Computed values

## tetragonal Ba2RhRuSn2 in P-4m2, No. 115, in the unit cell of Ba2RuRhGe2
HSE results
remark: doubtful: it relaxed to a cell whose proportions differ from the given one's by over 8%; without LO-TO splitting
highest zone-center phonon: 252 cm-1

## orthorhombic PdPtW in Cmcm, No. 63
PET-MAD-S 1.6 (machine-learned potential) results
remark: without LO-TO splitting
highest zone-center phonon: 239 cm-1

## CsCl-type RuSi in Pm-3m, No. 221
GGA-PBEsol results
remark: without LO-TO splitting
highest zone-center phonon: 242 cm-1

## LiAgGa2Se3Te in P1
PET-MAD-S 1.6 (machine-learned potential) results
remark: without LO-TO splitting
highest zone-center phonon: 335 cm-1

## Ag3AuSe2 in R32, +1% uniaxial strain along [11-20]
GGA-PBEsol results
remark: without LO-TO splitting
highest zone-center phonon: 200 cm-1

## hexagonal GaPtZr in P63/mmc, No. 194, uniaxially strained by +0.75% along [11-20]
HSE results
remark: without LO-TO splitting
highest zone-center phonon: 254 cm-1

## trigonal In4N3P in P3m1, No. 156
PET-OMat-S (machine-learned potential) results
remark: without LO-TO splitting
highest zone-center phonon: 518 cm-1

## trigonal AsIn6P2Sb3 in P3m1, No. 156
GGA-PBEsol results
remark: without LO-TO splitting
highest zone-center phonon: 307 cm-1

## cubic AuBa4 in Pm-3m, No. 221
GGA-PBEsol results
remark: without LO-TO splitting
highest zone-center phonon: 104 cm-1

## orthorhombic CaCuLaNi in Amm2, No. 38, uniaxially strained by -1.5% along [001]
r²SCAN results
remark: without LO-TO splitting
highest zone-center phonon: 178 cm-1

## trigonal Gd2O2S in P-3m1, No. 164, in the unit cell of Er2O2S
GGA-PBEsol results
remark: without LO-TO splitting
highest zone-center phonon: 458 cm-1

## cubic CuSn2 in Fm-3m, No. 225
PET-OMat-S (machine-learned potential) results
remark: without LO-TO splitting
highest zone-center phonon: 123 cm-1

## C2H2O4 in P21/c
r2SCAN+D3(BJ) results
remark: without LO-TO splitting
highest zone-center phonon: 2889 cm-1

## monoclinic As2Se3 in C2/m, No. 12, +3% strain along the [100] axis, no transverse cell relaxation
PET-OMat-S+D3(BJ) (machine-learned potential) results
remark: without LO-TO splitting
highest zone-center phonon: 246 cm-1

## cubic Mn4NbTi in F-43m, No. 216
r²SCAN results
remark: doubtful; without LO-TO splitting
highest zone-center phonon: 384 cm-1

## rhombohedral BrHOTh in R-3m, No. 166
rVV10 results
remark: without LO-TO splitting
highest zone-center phonon: 1252 cm-1